{"compound": "GaAl5P3As3", "space_group": "No. 156", "method": "DFT (r2SCAN)", "lattice constant a [Å]": 3.939, "lattice constant c [Å]": 19.30, "density [g/cm³]": 3.343, "mean distance to the nearest neighbour [Å]": 2.395}
{"compound": "Sr3VP3", "space_group": "No. 64", "method": "DFT-PBE", "formation energy [eV/atom]": -0.9}
{"compound": "Mo2N", "space_group": "No. 166", "system": "-2.25% biaxial strain in the (0001) plane, other dimensions held", "method": "PW91", "density of states within about 0.2 eV of the Fermi level [states/eV per atom]": 0.554, "mean Fermi velocity [10⁵ m/s]": 4.146}
{"compound": "PdNiSi2", "space_group": "No. 11", "method": "DFT (r2SCAN)", "density of states within about 0.2 eV of the Fermi level [states/eV per atom]": 0.301}